PET-MAD-S 1.6 (machine-learned potential) predicts that W₂VTa (space group #225) has a ΔE_f of -0.07 eV atom⁻¹.
DFT (LDA) gives Sc₈AsP₃S₄ (space group #166) an electronic DOS in a window of about ±0.4 eV centered on the Fermi energy of 0.384 states/eV per atom.
DFT (LDA) predicts that AgAuTi₂ (space group #51) (remark: doubtful: it includes the strain energy of another functional's geometry) has a ΔE_f of -0.27 eV atom⁻¹.
MACE-MPA-0 (machine-learned potential) gives Al₆FeGe₂ (space group #189) (remark: without LO-TO splitting) a highest optical phonon frequency at Γ of 299 cm⁻¹.
MACE-MPA-0 (machine-learned potential) gives HfNbCSi (space group R3m) an arithmetic mean of the Voigt and Reuss shear moduli of 65.84 GPa, an isotropic Young's modulus in the Voigt–Reuss–Hill (VRH) scheme of 173.7 GPa, a single-crystal elastic constant C11 of 269.5 GPa, a single-crystal elastic constant C12 of 110.0 GPa, a single-crystal elastic constant C13 of 119.2 GPa and a single-crystal elastic constant C33 of 209.9 GPa.
DFT (PBEsol) gives Al₅GaInN₇ (space group #160) a static ε_r of 9.5.
r²SCAN+D4 gives C₁₈H₄Cl₄As₄S₄ (space group #2) (under uniaxial strain of +1.5% in the [001] direction) an E_strain of 0.398 meV atom⁻¹ and a σ (uniaxial, tension positive) of 0.522 GPa.
DFT (r2SCAN) predicts that GaCdAg₆ (space group #123) (keeping the Ag₆ZnGa lattice) has a B_0 of 123 GPa.
DFT (PBEsol) gives NiPd3 (space group P4/nmm) (remark: doubtful: the differences between the cells may be largely numerical noise or rounding) a magnetocrystalline anisotropy per atom (positive favours an easy axis over an easy plane) of 0.006 meV atom⁻¹ and a magnetocrystalline anisotropy energy per unit volume (positive values favor an easy axis) of 0.065 MJ/m³.
vdW-DF-cx predicts that Zr₂Hf₂CN₃ (space group #166) has an electronic DOS in a window of about ±0.2 eV centered on the Fermi energy of 0.294 states/eV per atom.
r²SCAN+rVV10 predicts that Mo₂W₅Nb (space group #139) has an electronic DOS in a window of about ±0.4 eV centered on the Fermi energy of 0.416 states/eV per atom.
SevenNet-l3i5 (machine-learned potential) gives ZrFeMnGe₂ (space group #119) (pressure: 1.5 GPa) an atomic volume of 15.1 Å³ per atom.
HSE06+D3 gives ordered Ga₀.₅Al₀.₅Se₀.₈₇₅S₀.₁₂₅ (space group #156) ((0001) biaxial strain, ε = +3%) an atomic volume of 25.8 Å³ per atom.
rev-vdW-DF2 gives B₄N₂PSb (space group #8) an electronic DOS in a window of about ±0.2 eV centered on the Fermi energy of 0.132 states/eV per atom.
DFT (r2SCAN) gives VTiB₂ (space group #14) a lattice parameter a of 5.975 angstrom, a lattice parameter b of 4.447 angstrom, a cell parameter along the c axis of 5.893 angstrom, a crystallographic density D_x of 5.109 g/cm^3, an average nearest-neighbor distance of 2.020 angstrom and a ∠(a, c) of the conventional cell of 90.00 °.
DFT (r2SCAN) gives PbIn₂ZnAs₄ (space group #121) a ΔE_f of -0.27 eV atom⁻¹.
hybrid DFT (HSE06) gives ordered ZnP₀.₅Sb₁.₅ (space group #36) (remark: doubtful: it includes the strain energy of another functional's geometry) a ΔE_f of 0.02 eV atom⁻¹.
LAK gives higher manganese silicide Mn₄Si₇ (under uniaxial strain of -1.6% in the [001] direction) a calculated E_g of 1.12 eV. As measured, unstrained Mn4Si7 (P-4c2) has a band gap of 0.6 eV (from intrinsic conduction above 500 C, compositions MnSi1.73 to MnSi1.75).
rVV10 gives Sn₄CuNi₂Co (space group #156) (+2.25% shear, axes [0001] and [112̄0]) an electronic DOS in a window of about ±0.2 eV centered on the Fermi energy of 0.587 states/eV per atom.
rev-vdW-DF2 gives CrPdSe₄ (space group #10) an electronic DOS in a window of about ±0.2 eV centered on the Fermi energy of 0.462 states/eV per atom, a spin polarization near E_F of 40.76 % and a max. atomic spin moment m_s of 2.603 Bohr magnetons.
r²SCAN+D3(BJ) predicts that C₂H₂BClF₃N (space group #2) has a maximum first-shell bond length around nitrogen of 1.142 angstrom.
HSEsol gives TaMnAu6 (space group C2/m) an electronic DOS in a window of about ±0.2 eV centered on the Fermi energy of 0.300 states/eV per atom, a spin polarization near E_F of -11.55 % and a max. atomic spin moment m_s of 4.564 Bohr magnetons.
r²SCAN+SOC gives Fe₂Y₄Mg₃ (space group #10) a net magnetic moment μ of 0.34 Bohr magnetons per atom.
DFT (PBEsol) gives SnAu₅ (space group #155) ((0001) biaxial strain, ε = +3%) (remark: doubtful: the k-mesh, or the interpolation on it, may be too coarse) an electronic DOS in a window of about ±0.2 eV centered on the Fermi energy of 0.338 states/eV per atom and an E_strain of 14.97 meV atom⁻¹.